Simulation summary

CaNbB4 in P6/mmm, (11-20) surface, 6.2 Å film by HSE06 => theoretical band gap 0.00 eV
Ta3W5 in Im-3m by r2SCAN => theoretical band gap 0.00 eV
Br1 I1 O2 Y2 in P4mm, no. 99, 2D form, 1-layer slab by HSE06+D3 => theoretical band gap 4.53 eV
In2AlNAs2 in P3m1, (11-20) surface, 5.9 Å film by PBEsol => theoretical band gap 0.44 eV